According to DFT-PBEsol, ZnMgS<sub>2</sub> (P-4m2, no. 115) (+1.5% biaxial strain in the (001) plane, other dimensions held) (remark: without LO-TO splitting) has a highest zone-center phonon of 334 cm⁻¹.
At the DFT (LDA) level, SnMgO<sub>2</sub> (I4mm, no. 107) shows a formation energy of -2.11 eV per atom.
At the PBEsol+SOC level, HfNiGe2 (Pmn21) (+3% biaxial strain in the (100) plane) shows a density of states within about 0.2 eV of the Fermi level of 0.449 states/eV per atom.
At the GW (G0W0 from HSE06) level, Al<sub>3</sub>Ga<sub>4</sub>NP<sub>6</sub> (R3m, no. 160) shows a computed smallest direct gap of 1.540 eV.
At the rVV10 level, AgSb<sub>2</sub>F<sub>12</sub> (silver(II) hexafluoroantimonate) (P-1, no. 2) (+1.6% biaxial strain in the (001) plane, other dimensions held) (remark: doubtful: the average over energy may be far from the value at the Fermi level itself, and can even change the other way) shows a density of states within about 0.4 eV of the Fermi level of 0.256 states/eV per atom.
At the DFT-PBEsol level, InAg<sub>3</sub>Y<sub>4</sub> (P4/mmm, no. 123) shows a formation energy of -0.40 eV per atom.
At the MS-B86bl level, Sn<sub>2</sub>Ge<sub>3</sub>Te<sub>5</sub> (Immm, no. 71) shows a volume of 28.4 Å³ per atom.
According to PET-OMAD-S (machine-learned potential), Sc4PdCu2Ga (R-3m) (-1% biaxial strain in the (11-20) plane) has a volume of 17.0 Å³ per atom.
According to DFT-HSE06, Al<sub>2</sub>CuAgSe<sub>4</sub> (Pmm2, no. 25) has a density of 4.829 g/cm³ and a mean distance to the nearest neighbour of 2.440 Å.
According to DFT-r2SCAN, HT-TiPtGe (Pnma) has a volume of 15.6 Å³ per atom.
At the DFT-r2SCAN level, Hf4GaO8 (F-43m) (-1.5% biaxial strain in the (001) plane) shows a density of 7.843 g/cm³, a mean distance to the nearest neighbour of 2.131 Å, a shortest distance from O to its first shell of neighbours of 2.106 Å, a longest distance from O to its first shell of neighbours of 2.329 Å and a strain normal to the (001) plane of 2.050 %.
At the HSE06+D3 level, Ge<sub>2</sub>H<sub>4</sub>O<sub>2</sub>SSe (Pc, no. 7) shows a volume of 15.0 Å³ per atom.